First-principles data

| crystal | symmetry | theory | remark | heat of formation [eV/atom] |
|---|---|---|---|---|
| monoclinic ordered Cs$_{0.25}$Rb$_{0.25}$K$_{0.5}$Cl | P2/m, #10 | AM05 | doubtful: it includes the strain energy of another functional's geometry | -1.92 |
| trigonal In$_2$Cu$_3$ScO$_6$ | P$\bar{3}$m1, #164 | LDA | doubtful: it includes the strain energy of another functional's geometry | -1.73 |
| Rb5NaH6 | P-62m | LDA | - | -0.24 |
| rhombohedral CuIr | R$\bar{3}$m, #166 | r2SCAN | - | 0.09 |